Simulation summary

According to HSE06, C substituting for S in rock-salt CdS [Fm-3m] (1 in 16) (remark: doubtful) has a net μ$_{spin}$ per cell of 1.998 μ_B and a largest local spin magnetic moment μ$_{spin}$ of 0.596 μ_B.
At the r2SCAN-L level, Ni$_{2}$RhFe [P4/mmm, No. 123] (remark: doubtful: it includes the strain energy of another functional's geometry) shows a formation enthalpy of -0.06 eV atom⁻¹.